Q: What does PBE+D3(BJ) give for a 2D sheet of Si2CO2?
A: The computed widest gap near the Fermi level is 2.749 eV and the computed gap between filled and empty levels is 2.749 eV.

Task: estimate the vdW-DF-cx result for a neutral vacant O site (Va_{O}) in KO3Br (#160) (45-atom supercell).
Answer: computed widest gap near the Fermi level 2.387 eV and computed gap between filled and empty levels 2.387 eV